Simulation summary

Task: estimate the DD-r2SCAN + one-dimensional multiphonon theory with HSE06 coupling result for Ta_i in wurtzite gallium nitride (net spin 0 μB at charge +3 and 1 μB at charge +2) (remark: the same atoms are lower as another defect; from an extrapolated curve; other routes probably dominate; depends on where the coupling is taken; such values missed their lab check badly, and real capture can be far faster).
Answer: direct multiphonon capture cross-section at 300 K (electron capture at charge +3) 1.8e-18 cm²

Task: estimate the HISS + one-dimensional multiphonon theory with HSE06 coupling result for the (Co_i–Zn_Si) defect complex in diamond cubic silicon [No. 227] (net spin 0 μB at charge +1 and 1 μB at charge 0) (remark: may be a broken-symmetry spin state; the spin is unsure; from an extrapolated curve; such values missed their lab check badly, and real capture can be far faster).
Answer: direct multiphonon capture cross-section at 300 K (hole capture at charge 0) 3.3e-14 cm²